Calculated properties

DFT-PBE predicts that CaMnSnO4 (Imma) has a cell length a of 6.459 Å, a b lattice parameter of 6.495 Å, a c of 9.401 Å, a volumetric mass density of 4.678 g/cm^3, a mean distance to the closest neighbouring atom of 2.136 Å and a distance from manganese to the closest atom in its first coordination shell of 2.191 Å.